Simulation summary

r²SCAN+rVV10 gives MgF2(100) on a rhombohedral LaAlO3(11-20) substrate a work of separation of 1.85 J/m², a shortest distance across of 1.93 Å and an interface dipole of 0.72 eV.
r²SCAN+rVV10 with HSE06 band edges predicts that SrZn2P2(0001) on top of K2Pt(111) has a valence offset (film less substrate) of 0.61 eV and a conduction offset (film less substrate) of 0.23 eV.
r²SCAN+rVV10 predicts that YF3(010) on a RuAl(100) substrate (remark: this method missed its lab check) has a static permittivity of the film along the normal of 8.95.
r²SCAN+rVV10 with HSE06 band edges gives Sc2O3(100) on top of BaSiF6(10-10) a valence offset (film less substrate) of 3.60 eV and a conduction offset (film less substrate) of -1.03 eV.
DFT (r2SCAN) predicts that bismuth substituted for germanium or silicon at the interface of Ge grown on Si(111) (areal density 1.95 × 10¹⁴ cm⁻²) has a segregation energy (from the interior of Si) of 0.01 eV, a segregation energy (from the interior of Ge) of -0.19 eV and a partition energy (inside Ge less inside Si) of 0.19 eV.
r²SCAN+rVV10 with HSE06 band edges predicts that Ge2ON2(100) on top of Ba3V2O8(0001) has a valence offset (film less substrate) of -1.73 eV and a conduction offset (film less substrate) of -2.61 eV.
DFT (r2SCAN) gives As substituting for Si at the CoSi2(110)/Si(110) interface (areal density 1.59 × 10¹⁴ cm⁻²) (remark: an idealized interface; this method failed its lab check) a shift of the electron barrier (doped less clean) of -0.15 eV.
r²SCAN+rVV10 predicts that Pm-3m NiAl(111) on P63/mmc MoTe2(0001) (remark: this method failed a lab check: work of separation) has a work of separation of 1.08 J/m².
r²SCAN+rVV10 gives AuZn(100) on a ZnPdF6(12-32) substrate a shortest distance across of 1.87 Å and an interface dipole of -3.40 eV.
r²SCAN with hybrid band edges gives an a-AlScO3/GaAs stack (remark: a learned potential made the glass; this method failed its lab check) an electron barrier of 2.325 eV and a hole barrier of 2.975 eV.
DFT (r2SCAN) gives the LaH2–ZnO(000-1) interface an interface energy of -5.60 J/m².
DFT (r2SCAN) predicts that the amorphous SiO2/largely crystalline HfO2 stack with an Ac–Ge oxide layer, 50% Ac and 50% Ge (remark: a learned potential made the glass) has a threshold shift of -0.442 V, an added thickness of 3.012 Å and an energy per cation from its crystalline oxide of -0.364 eV.
r²SCAN+rVV10 with HSE06 band edges predicts that InPO4(011) on top of HfO2(010) (Pbca) has a valence offset (film less substrate) of 0.98 eV and a conduction offset (film less substrate) of -0.50 eV.
hybrid DFT (HSE06) gives ZnSiAs2(110) on top of InGaP2(112) [zincblende (110)], coincidence cell 3 (remark: not checked against measurements) a valence offset (film less substrate) of 0.24 eV and a conduction offset (film less substrate) of 0.14 eV.
r²SCAN with HSE06 band edges predicts that the V3Si–ZnO(10-10) interface (remark: this method failed its lab check) has an electron barrier of -0.11 eV and a hole barrier of 2.61 eV.
r²SCAN+rVV10 with HSE06 band edges gives Cu2GeSe3(010) on top of MoO3(100) a valence offset (film less substrate) of 2.59 eV and a conduction offset (film less substrate) of -0.13 eV.